Simulation summary

[rev-vdW-DF2] surface reaction AlH(CH₃)₂Cl* + TiCl₃* → Al(CH₃)₂Cl* + TiHCl₃* on the Al-terminated γ-TiAl(110) surface (remark: this method puts whole depositions too far uphill; a bond is so stretched that an adsorbate may be little more than its pieces): reaction energy with each species adsorbed separately = -0.47 eV
[r2SCAN+rVV10//rev-vdW-DF2] acac-release step SiHOC(CH₃)(CHC(CH₃)(O))* ⟶ acac* + SiH* at the Ir(211) surface, acac: acetylacetonate (remark: not checked against measurements): reaction energy with each species adsorbed separately = -0.69 eV
[rev-vdW-DF2] elementary step cyclo[CCCCHCH(O)CH]* + O* -> cyclo[CCCCCH(O)CH]* + OH* on the Mo(110) surface (remark: not checked against measurements): reaction energy with each species adsorbed separately = 0.94 eV
[RPBE//r2SCAN+rVV10] GaN (0001) surface, 2×2, Ga adatoms, otherwise adsorbate-free, reaction Al(CH3)3(g) → Al(CH3)2* + CH3* (dissociative adsorption; Al(CH3)2 goes to the Ga rest atom and CH3 to the Ga adatom) at an adatom and the nearest rest atom (bare Ga and bare Ga), 1.05 nm² cell (remark: not checked against measurements): energy change on going from the separated reactants to the product = -0.84 eV
[rev-vdW-DF2] decomposition of surface-bound N₂ to 2 surface-bound nitrogen atoms on the Co(0001) facet (remark: not checked against measurements): reaction energy with each species adsorbed separately = -0.59 eV
[RPBE//rev-vdW-DF2] reaction Ru(acac)(CO)* → Ru(acac)* + CO* on Ru(10-11), acac: acetylacetonate (remark: this method puts whole depositions too far uphill; close to its periodic image, so may depend on the cell's size): reaction energy with each species adsorbed separately = -0.01 eV
[optB88-vdW//rev-vdW-DF2] the reaction (Cp)* → CHCHCHCHCH* on Si-terminated C49-TiSi2(021) (axes a < c < b) (remark: not checked against measurements): reaction energy with each species adsorbed separately = -0.12 eV
[r2SCAN+rVV10] vitreous Ta₂O₅, reaction Ta-O + HF → Ta-F + H-O of one molecule with one Ta-O bond, at one 1.9 Å bond picked as typical, with the attacked Ta bonded to 6 O, and the leaving O to 3 Ta at angles of 125° and 140° to the bond (remark: this method missed its lab check on reaction energies; a learned potential made the glass; the search is unsure in glasses with a metal; the molecule splits at another bond first; the attacked bond doesn't fully break): E(product) − E(empty glass) − E(free molecule) = 0.39 eV
[optB88-vdW//rev-vdW-DF2] surface reaction cyclo[CH(CH₂CH₃)CH₂CH₂CH₂CH₂](ads) → cyclo[C(CH₂CH₃)CH₂CH₂CH₂CH₂](ads) + H(ads) on Rh(211) (remark: not checked against measurements): reaction energy with each species adsorbed separately = -0.08 eV
[optB88-vdW//r2SCAN+rVV10] a-Si₃N₄ with an areal density of 4.3 per nm² for NH₂ and 4.3 per nm² for NH, reaction N-H* + MoO2(acac)2 → N-MoO(OH)(acac)2* (MoO2(acac)2 = bis(acetylacetonato)dioxomolybdenum), 2.33 nm² cell (remark: not checked against measurements; its edge-sharing tetrahedra may be unusually reactive; one patch of a glass that a learned potential made; the slab has a lower form): ΔE_rxn (separated reactants → adsorbed products, surface annealed) = -0.85 eV
[rev-vdW-DF2//r2SCAN+rVV10] a-HfO₂ slab with 6.7 surface OH per nm², reaction HexSH → C6H13S* + H* (by S-H scission; HexSH = hexanethiol), 1.19 nm² cell (remark: not checked against measurements; one patch of a glass that a learned potential made; other bonds change too): reaction energy from the separated reactants to the adsorbed products = -0.75 eV
[r2SCAN+rVV10] bare Cu(111), reaction Hf(NMe2)4 → C8H23HfN4* + H* (by C-H scission; Hf(NMe2)4 = tetrakis(dimethylamido)hafnium) at a full inhibitor layer of CF3COOH (bound by CF3COOH → C2O2F3* + ½ H2; 6.1 per nm²), 1.48 nm² cell (remark: not checked against measurements; a product has no bond to the surface, and might desorb; a surface atom is drawn up, over an unknown barrier; the inhibitors move aside, over an unknown barrier): reaction energy from the separated reactants to the adsorbed products = 0.14 eV
[RPBE//rev-vdW-DF2] reaction TiBr₄* + AlCl₂* → AlBrCl₂* + TiBr₃* on the Al-terminated Al₃Ti(110) surface (remark: this method puts whole depositions too far uphill; the program warned about an electronic state): reaction energy with each species adsorbed separately = -0.04 eV
[rev-vdW-DF2] the reaction CCN* → CN* + C* on Al-terminated θ-CuAl2(001) (remark: not checked against measurements; the surface itself rearranges): reaction energy with each species adsorbed separately = 0.94 eV
[RPBE//rev-vdW-DF2] the reaction SiH2Br* → SiHBr* + H* on Si-terminated ZrSi2(021) (axes c < a < b) (remark: not checked against measurements): reaction energy with each species adsorbed separately = -0.32 eV
[RPBE//rev-vdW-DF2] elementary step NH* + O* → OH* + N* on Al₃Ta(110) with Al termination (remark: not checked against measurements): reaction energy with each species adsorbed separately = 0.83 eV
[r2SCAN+rVV10//rev-vdW-DF2] surface reaction CH₂CHCH* → CHCHCH* + H* on the Si-terminated MnP-type RhSi(011) surface (axes b < a < c) (remark: not checked against measurements): reaction energy with each species adsorbed separately = 0.20 eV
[r2SCAN+rVV10] hydrogenated amorphous SiCN with 21 atomic percent hydrogen (simulated as Si₄₆N₃₂C₂₆H₂₈), reaction Si-N + H2O → Si-OH + H-N of one molecule with one Si-N bond, at one 1.79 Å bond picked as typical, with the attacked Si bonded to 4 N, and the leaving N to 3 Si at angles of 115° and 124° to the bond (remark: this method missed its lab check on reaction energies; the glass is a bond-switching model; this glass's gap and easiest reactions may be those of defects): E(product) − E(empty glass) − E(free molecule) = 1.41 eV
[RPBE//rev-vdW-DF2] *CH₃CHCH₂ → *CH₃CHCH + *H on the Co/Si-terminated CoSi₂(110) facet (remark: not checked against measurements): reaction energy with each species adsorbed separately = 0.28 eV
[r2SCAN+rVV10//rev-vdW-DF2] loss of one N atom from adsorbed CCN to the surface, forming C2* and N*, on Si-terminated WSi₂(112) in the tetragonal phase (remark: not checked against measurements): reaction energy with each species adsorbed separately = 0.45 eV
[r2SCAN+rVV10//rev-vdW-DF2] the reaction CH3CH2C* → CH3CHC* + H* on Ni/Si-terminated NiSi(010) (axes b < a < c) (remark: not checked against measurements): reaction energy with each species adsorbed separately = -0.34 eV
[r2SCAN+rVV10//rev-vdW-DF2] surface reaction CH₃CHCH₂* → CH₃CHCH* + H* on the Si-terminated IrSi(011) surface (axes b < a < c) (remark: not checked against measurements): reaction energy with each species adsorbed separately = 0.04 eV
[HSE06-D3(BJ)//r2SCAN+rVV10] SiOCH model surface of methylated a-SiO₂ (2.8 Si-CH₃/nm², 1.4 OH/nm²), reaction O-H* + HfCpCl3 → O-HfCl3* + CpH (HfCpCl3 = trichloro(cyclopentadienyl)hafnium), 1.45 nm² cell (remark: not checked against measurements; one patch of a glass that a learned potential made; the slab may have a lower form): reaction energy from the separated reactants to the adsorbed products = -0.87 eV, overall reaction energy, separated reactants to separated products = -0.20 eV, energy of the separated products relative to the separated reactants, with surface annealing = -0.33 eV, desorption energy of the gaseous by-product = 0.68 eV
[rev-vdW-DF2//r2SCAN+rVV10] clean W(110) surface, reaction HfCp(NMe2)3 → C11H22HfN3* + H* (by C-H scission; HfCp(NMe2)3 = (cyclopentadienyl)tris(dimethylamido)hafnium) at a full inhibitor layer of ethanethiol (bound by EtSH → C2H5S* + ½ H2; 6.1 per nm²), 1.48 nm² cell (remark: not checked against measurements; a product has no bond to the surface, and might desorb): reaction energy from the separated reactants to the adsorbed products = 0.74 eV
[r2SCAN+rVV10//rev-vdW-DF2] decomposition of CH₂OH* to CH₂* + OH* on the Si-terminated (101̄1) facet of hexagonal-phase MoSi₂ (remark: not checked against measurements; the surface itself rearranges): reaction energy with each species adsorbed separately = -1.71 eV
[RPBE//rev-vdW-DF2] the reaction CH2CHCH2* → CH2CHCH* + H* on Ni-terminated δ-Ni2Si(100) (axes b < a < c) (remark: not checked against measurements): reaction energy with each species adsorbed separately = 0.73 eV
[rev-vdW-DF2 on r2SCAN+rVV10 geometries] Si₄₄N₆₂H₂₆ supercell representing amorphous SiN:H with 20 at% H, reaction Si-N + H2O → Si-OH + H-N of one molecule with one Si-N bond, lowest found in a search over such bonds (remark: the same calculation in r2SCAN+rVV10 missed its lab check on reaction energies; the glass is a bond-switching model; includes a lasting rearrangement of the glass): E(product) − E(empty glass) − E(free molecule) = -1.27 eV
[rev-vdW-DF2] *AlH₂F → *AlH₂ + *F on the Al/Ir-terminated IrAl(110) facet (remark: this method puts whole depositions too far uphill; a bond is so stretched that an adsorbate may be little more than its pieces): reaction energy with each species adsorbed separately = 1.40 eV
[r2SCAN+rVV10] clean TiN(100), reaction H2 → H* + H* (with one H going to the surface's N), 1.16 nm² cell (remark: not checked against measurements): reaction energy from the separated reactants to the adsorbed products = 0.59 eV
[rev-vdW-DF2] reaction Ti(N(CH3)2)2(Cp)* → Ti(N(CH3)2)(Cp)* + N(CH3)2* on Si-terminated TiSi(210) (axes b < c < a) (remark: this method puts whole depositions too far uphill): reaction energy with each species adsorbed separately = -0.16 eV
[ωB97M-V//r2SCAN+rVV10] fluorinated α-Al₂O₃ (0001) surface with an F coverage of 15.3 nm⁻², ligand transfer F* + SiCl4 → Cl* + SiFCl3, which hands Cl to a top Al atom (originally bonded to 3 O and 3 F), 1.37 nm² cell (remark: not checked against measurements; a surface atom is also pulled from its site; the product has a lower form): overall reaction energy, separated reactants to separated products = 2.22 eV, product desorption energy = 0.50 eV
[RPBE//rev-vdW-DF2] reaction ScHCp2* → ScCp2* + H* on Al/Sc-terminated Al3Sc(111) (remark: this method puts whole depositions too far uphill): reaction energy with each species adsorbed separately = -0.10 eV